Ga2AlAs3 (space group I-4m2), +2% biaxial strain in the (001) plane
functional: DFT-PBEsol
calculated lowest direct bandgap: 0.547 eV